Simulation summary

According to r²SCAN+rVV10, mercury vanadium oxide (HgVO3) (No. 2) has a magnetic moment per atom of 0.00 Bohr magnetons per atom.